DFT results

compound	space group	case	method	remark	result
near-interfacial germanium vacancy in a SiO2/Si0.75Ge0.25 heterostructure ((001) orientation, Si0.75Ge0.25 strained to match Si)	-	4.7 Å deep on the Si0.75Ge0.25 side of interface 2, site with 1 Ge and 3 Si bonds, EF = E_VBM(Si0.75Ge0.25), μ from Ge	HSE06	one site in one model; not checked against measurements	E_f (q = +2) 4.12 eV; E_f (q = +1) 3.72 eV; E_f (q = -2) 4.73 eV
ferroelectric LiTaO3	R3c	scandium at the tantalum position	HSE06	this charge state isn't settled	d_min(Sc–O), q = +4 1.90 Å; Sc displacement from the ideal lattice site, charge state +4 0.47 Å; d_min(Sc–O), q = +3 1.88 Å; Sc displacement from the ideal lattice site, charge state +3 0.77 Å; d_min(Sc–O), q = +1 1.94 Å; Sc displacement from the ideal lattice site, charge state +1 0.50 Å
rutile TiO2	P4_2/mnm	osmium at the titanium position, charge -1, spin 1/2, about C2h symmetry, nucleus: O with 3 Ti at 1.95 to 1.96 Å, 4.09 Å from the atom with the most spin, mean of 4 alike	r2SCAN on HSE06 geometries	in a test radical the isotropic part was over 25% off the all-electron value	isotropic ¹⁷O HFCC -0.36 MHz; ¹⁷O anisotropic hfi parameter (A∥ − a)/2 -0.41 MHz
initially bare TiN(100), after adsorbing 5.6 I per nm²	-	0.71 nm² cell	r2SCAN+rVV10	-	average Bader charge on added I atoms coordinated to 1 Ti -0.45 e; mean length of the I-Ti bonds formed by added I with Ti coordination number 1 2.641 Å
wurtzite GaN	-	phosphorus-arsenic pair (P_N–As_N), ground-state configuration in each charge state	DD-r2SCAN	not checked against measurements	trace of the relaxation volume tensor for q = +2, EF at the VBM 29.2 Å3; ΔV_rel (q = +2, EF = EC) 41.3 Å3; formation energy shift per percent of tensile biaxial (001) strain, q = +2, at EF = EV -479 meV/%; lowest slope of formation energy vs. tensile strain among defect orientations, uniaxial stress along [100], charge +2, Fermi level at the valence band maximum -250 meV/%; max. dE_f/dε over orientations (uniaxial stress ∥ [100], tensile ε > 0, q = +2, EF = E_VBM) 13 meV/%
amorphous indium zinc oxide with an atomic In:Zn ratio of 2:1	-	In atom (bonded to 5 O and 1 H; to 6 O without the defect; 2.16 Å from the defect) at an O vacancy holding two H (charge 0; as two H on metals; the missing O was bonded to 4 In; nearest metals In at 2.1 Å, In at 2.3 Å, In at 2.4 Å, In at 2.8 Å and Zn at 3.7 Å)	r2SCAN	such values missed their lab check, which had only other elements; a learned potential made the glass; the sign means little, as η is near 1	¹¹⁵In NQCC (C_Q) -272 MHz; η (EFG) 0.95
reaction Ru(CH2CHCHCH2)(PhEt)* → Ru(PhEt)* + CH2CHCHCH2* on Ru(10-15) precovered with 11.8 H per nm²	-	1.69 nm² cell, PhEt: ethylbenzene	harmonic transition-state theory on optB88-vdW//rev-vdW-DF2	the same calculation in rev-vdW-DF2 missed its lab check on clean surfaces' barriers; may be too fast, as any rise to the separated fragments isn't counted	log₁₀ of the reaction probability per gas-surface collision at 300 °C, without blocking by the layer 0.0
cubic Y2O3	Ia-3	Zr on Y's site next to interstitial O, charge -1, on the Y site with 6 O at 2.25 to 2.33 Å	r2SCAN	-	average partial charge from Bader analysis of 3 oxygen atoms 3.5 Å away from the defect center -1.45 e; average partial charge from Bader analysis of 2 yttrium atoms 3.7 Å away from the defect center 2.19 e; net Bader charge of one oxygen atom located 5.0 Å from the centre of the defect -1.47 e; net Bader charge of one oxygen atom located 5.3 Å from the centre of the defect -1.47 e; net Bader charge of one yttrium atom located 5.4 Å from the centre of the defect 2.20 e
initially bare Al(110), then modified (added O: 13.3 per nm²)	-	recoil ejection of O from the surface, kick along the outward normal to the O atom, which has 2 O-Al bonds to the surface and is outermost, 0.90 nm² cell at 0 K	r2SCAN molecular dynamics	not checked against measurements	outward kinetic energy of escaped oxygen (estimated, 10.72 eV recoil) 0.28 eV; outward kinetic energy of escaped oxygen (estimated, 12.9 eV recoil) 2.89 eV
Cu	Fm-3m	cleavage through a sheet of Te on Cu sites in the (100) plane, 3.92 Te per nm² or 1 per 4 primitive cells of the plane, neutral cell, cut between atomic planes 1.79 Å apart	PBEsol on rescaled r2SCAN geometries	the same calculation in r2SCAN missed its lab check	change in relaxed work of separation per Te atom (bulk-to-surface segregation energy, negative if embrittling) -2.42 eV; change in relaxed work of separation ΔW_sep/W_sep,0 relative to the pure crystal -41.9 %
near-interface N_Si in the SiO2/Si(001) system	-	depth 1.4 Å in Si (interface 2), site coordinated by 4 Si	HISS	one site in one model; the same calculation in HSE06 missed its lab check	E(+1/0) − EV, with EV of Si 0.27 eV; E(0/-1) − EV, with EV of Si 1.25 eV
one H atom on free-standing monolayer 1H-MoS2 with two S vacancies, one in each face and as close as they can be	-	at the transition state for passing through	r2SCAN+rVV10	-	distance d from the membrane midplane 0.01 Å; Bader effective charge of H -0.64 e; on-site magnetic moment of H within the PAW radius 0.00 μB; distance d(H–Mo) from the guest H to the sheet's closest Mo 1.79 Å; largest sheet-atom displacement 0.20 Å; E_def(sheet) 0.47 eV
amorphous SiO2 after drying, with 1.4 free OH/nm² and exposed, strained Si centers	-	N atom (bonded to 2 C and Ta, and to Si of the surface; one of 2 alike) of intact adsorbed Ta(NMe2)5, adsorbed at an areal density of 0.69/nm²	r2SCAN ΔSCF on r2SCAN+rVV10 geometries	not checked against measurements; one small patch, and a learned potential made the glass; the surface is metastable, as it has a lower form; at best metastable, as a reacted form is lower	nitrogen 1s core-level binding-energy shift relative to N bonded to 2 C and Ta in gaseous Ta[N(CH3)2]5, mean of 5 atoms of this kind 1.58 eV; initial-state N 1s chemical shift relative to N bonded to 2 C and Ta in gaseous PDMAT, averaged over 5 such sites 2.18 eV; final-state (screening) part of the N 1s shift relative to N bonded to 2 C and Ta in gaseous Ta(NMe2)5, a mean over 5 such atoms -0.60 eV
wurtzite CdS (P63mc) with Br on 6.25% of the S sites (1.2×10²¹ cm⁻³)	-	periodic array of neutral dopants, at the undoped r2SCAN+rVV10 lattice, no spin-orbit coupling	r2SCAN	not checked against measurements	band velocity at EF normalised to the undoped value after correction for band folding by the dopant array 0.99; Bloch character of the unfolded band at the Fermi energy 96 %; Br band character at EF 3.1 %; percentage contribution of the replaced atom to the undoped band at the Fermi level 3.4 %
reaction Ti(N(CH3)2)2Cl2* → Ti(N(CH3)2)Cl2* + N(CH3)2* on Al-terminated γ-TiAl(110) precovered with 7.3 Cl per nm²	-	cell cross-section 1.37 nm^2	r2SCAN+rVV10//rev-vdW-DF2	the same calculation in rev-vdW-DF2 missed its lab check on clean surfaces' barriers; the layer has a lower arrangement that the search missed; the surface itself rearranges; counts from the reactant's rearranged layer; the top may be too high, as its layer is in a higher form than the reactant's; the search may have missed a lower arrangement of the layer; may include a further rebuilding of the surface; the layer is metastable; any barrier to entering the layer is left out; the slab's lower magnetic state isn't used	transition-state energy relative to the gas-phase reactant -0.09 eV
zircon-type HfSiO4	-	vacancy-phosphorus pair (V_Hf–P_Si), ground-state configuration in each charge state	DD-r2SCAN	not checked against measurements	lowest principal value of the defect elastic dipole, q = -3, Fermi energy at the valence-band maximum (expansion positive) 9.1 eV; intermediate principal value of the elastic dipole tensor (positive = expansive) for charge state -3, Fermi level at the VBM 13.7 eV; elastic dipole tensor, max. principal value (q = -3, EF at VBM, > 0 for expansion) 13.9 eV